DFT results

bare Ru(0001), band of the scissor of CH2 bonded to C and three Ru (one mode per cell) at the reacting site before the step Et* → CH2=CH2* + H* (earlier: Et is adsorbed alone), 1.0 nm² cell | r²SCAN+rVV10 (remark: not checked against measurements) | IR band intensity per simulation cell (electric field along the surface normal): 0.0 km/mol
amorphous SiO2 surface model (OH coverage = 4.1 nm⁻²), band of the O-H stretch of OH bonded to Hf and Si (one mode per cell) at the reacting site before the step O-H* + O-Hf(OMe)3* → (O)2Hf(OMe)2* + MeOH (earlier: Hf(OMe)4 monomer binds at O-H and loses OMe as MeOH), 1.5 nm² cell | PBEsol (remark: not checked against measurements; one small patch, and a learned potential made the glass; rough, from few k-points) | in-plane infrared intensity Ix + Iy per cell: 140 km/mol
Si(111), with one H on each top Si atom, band of the rock of CH3 bonded to Si (the higher in wavenumber of 2 such; 3 modes per cell) at the reacting site after the step Si-H* + SiMe3(NMe2) → Si-SiMe3* + HNMe2, 1.2 nm² cell | PBEsol (remark: not checked against measurements; the product may have lower forms) | IR band intensity per simulation cell (electric field along the surface normal): 68 km/mol
β-Si3N4(0001) functionalized with NH2 at 6.0/nm² and NH at 6.0/nm², band of the antisymmetric N-C stretch of CH3 bonded to N (2 modes per cell) at the reacting site after the step N-H* + SiMe2(NMe2)2 → N-SiMe(NMe2)2* + CH4, 1.5 nm² cell | PBEsol (remark: not checked against measurements; the product may have lower forms) | IR band intensity per simulation cell (electric field along the surface normal): 7.6 km/mol
hydroxylated (001) face of monoclinic-phase HfO2 with bridge-bonded OH at an areal density of 7.6 nm⁻², band of the O-H stretch of hydrogen-bonded OH bonded to two Hf (the lower in wavenumber of 2 such; one mode per cell) at the reacting site after the step O-H* + (O)2HfCl2* → (O)3HfCl* + HCl (earlier: HfCl4 binds at O-H and loses Cl as HCl, then the grafted group loses Cl as HCl to another O-H; one surface proton had also moved), 1.1 nm² cell | PBEsol (remark: not checked against measurements; the product may have lower forms) | IR band intensity per simulation cell (electric field along the surface normal): 3.9 km/mol